Simulation summary

compound; symmetry; case; theory; result
Ni4Ga3Ge; R3, No. 146; neutral point defect Ge_Ni (next to 6 Ga, 1 Ge and 6 Ni), 32-atom host supercell; HSE06; DOS near EF (about ±0.4 eV) 0.237 states/eV per atom
ThIr2Ge2; P4/nmm, No. 129; neutral point defect V_Th, 40-atom host supercell; HSE06; DOS near EF (about ±0.4 eV) 0.351 states/eV per atom
HfTi5N5; C2/m; Zr substituting for Hf, 1 in 4; HSE06; DOS near EF (about ±0.4 eV) 0.365 states/eV per atom
LaYIrZn; F-43m, No. 216; point defect Lu_La, 1 out of 8; HSE12s; DOS near EF (about ±0.4 eV) 0.459 states/eV per atom
CaPt4P2; P42/mnm, No. 136; neutral point defect V_P, 28-atom host supercell; LDA; DOS near EF (about ±0.4 eV) 0.451 states/eV per atom
BaPtGa3; I4mm, No. 107; neutral point defect V_Ga (4-fold site), 25-atom host supercell; MS0; DOS near EF (about ±0.4 eV) 0.498 states/eV per atom
WCo2Ni; I4/mmm; -; mBEEF; DOS near EF (about ±0.4 eV) 0.978 states/eV per atom
Fe6Co2PdNi3; P2/m, No. 10; point defect Ru_Co, 1 out of 4; MGGAC; "DOS near EF (about ±0.4 eV) 0.757 states/eV per atom; spin polarisation near the Fermi level -55.70 %; total spin magnetic moment of the cell 44.87 μ_B; max. atomic spin moment ms 2.980 μ_B"
IrGe4; P3121, No. 152; -; r²SCAN+rVV10; DOS near EF (about ±0.4 eV) 0.214 states/eV per atom
Sr2Au6AgZn; C2/m; -; r2SCAN; DOS near EF (about ±0.4 eV) 0.344 states/eV per atom
Ca6AgGa5; Cmmm, No. 65; neutral point defect Ca_i, 36-atom host supercell; PBEsol; DOS near EF (about ±0.4 eV) 0.504 states/eV per atom
Zr2TaSe5Te; Cm; -; vdW-DF3-opt1; DOS near EF (about ±0.4 eV) 0.405 states/eV per atom
Hf2Ta2NbC5; I4/mmm, No. 139; -; HSE06; DOS near EF (about ±0.4 eV) 0.243 states/eV per atom
Nb2MoSe2Te4; P3m1, No. 156; -; rVV10; DOS near EF (about ±0.4 eV) 0.667 states/eV per atom
Ru3Pt4NiAl4; Cm; -; PBEsol; DOS near EF (about ±0.4 eV) 0.757 states/eV per atom
SnGe13; P1, No. 1; -; optB88-vdW; DOS near EF (about ±0.4 eV) 0.041 states/eV per atom
inverse Heusler Fe2CoSi; -; neutral point defect V_Si, 32-atom host supercell; r2SCAN; "DOS near EF (about ±0.4 eV) 0.548 states/eV per atom; spin polarisation near the Fermi level -18.15 %; total spin magnetic moment of the cell 45.41 μ_B; max. atomic spin moment ms 2.892 μ_B"
WMo3CrC5; Amm2, No. 38; point defect Co_Cr, 1 out of 5; r2SCAN; DOS near EF (about ±0.4 eV) 0.257 states/eV per atom
L12 NbRu3; -; point defect Pb_Ru, 1 out of 24; PBEsol; DOS near EF (about ±0.4 eV) 1.014 states/eV per atom
Re3Fe3Ga2; Pmmm; -; optPBE-vdW; "DOS near EF (about ±0.4 eV) 0.946 states/eV per atom; spin polarisation near the Fermi level -15.27 %; max. atomic spin moment ms 2.390 μ_B"
perovskite Ti3AlC; -; point defect Ta_Ti, 1 out of 24; r2SCAN; DOS near EF (about ±0.4 eV) 0.660 states/eV per atom
LaAgCuZn3; P-6m2, No. 187; neutral point defect V_Zn, 36-atom host supercell; r²SCAN+SOC; DOS near EF (about ±0.4 eV) 0.488 states/eV per atom
ditungsten boride; I4/mcm, No. 140; point defect Sr_W, 1 out of 16; PBEsol; DOS near EF (about ±0.4 eV) 0.511 states/eV per atom
TiCo; P4/mmm; -; PBEsol; "DOS near EF (about ±0.4 eV) 1.137 states/eV per atom; spin polarisation near the Fermi level 12.22 %; max. atomic spin moment ms 0.766 μ_B"
HfZrNb2Sn2; I4mm; neutral Hf vacancy, 30-atom cell; r2SCAN; DOS near EF (about ±0.4 eV) 0.666 states/eV per atom
CoPd2Al3; P4/mmm, No. 123; point defect Au_Co, 1 out of 4; optB86b-vdW; "DOS near EF (about ±0.4 eV) 0.423 states/eV per atom; spin polarisation near the Fermi level -11.11 %; max. atomic spin moment ms 0.595 μ_B"
delafossite PdCoO2; R-3m; -; vdW-DF2; DOS near EF (about ±0.4 eV) 0.349 states/eV per atom
CaHf2Ir2; I4/mmm; Zr substituting for Hf, 1 in 10; HSE06; DOS near EF (about ±0.4 eV) 0.505 states/eV per atom
InB4N4P; R3m, No. 160; neutral point defect V_B (site 1 of 4), 40-atom host supercell; HSEsol; DOS near EF (about ±0.4 eV) 0.117 states/eV per atom
CuAl2-type Ta2Ni; I4/mcm; Au substituting for Ni, 1 in 8; HSE06; DOS near EF (about ±0.4 eV) 0.635 states/eV per atom
C14 Be2W; -; neutral point defect Be_W, 36-atom host supercell; HSE12s+SOC; DOS near EF (about ±0.4 eV) 0.171 states/eV per atom
Al4N2PAs; R3m, No. 160; -; PBEsol; DOS near EF (about ±0.4 eV) 0.125 states/eV per atom